First-principles data

compound	symmetry	functional	heat of formation [eV per atom]
orthorhombic AgCsF2	No. 63	r²SCAN	-2.00
hexagonal Mn2Ti3Ge3	No. 193	r²SCAN	-0.52
monoclinic Ga2NiS4	No. 5	r²SCAN	-0.69
rhombohedral SbAsP2	No. 160	r2SCAN+rVV10	0.11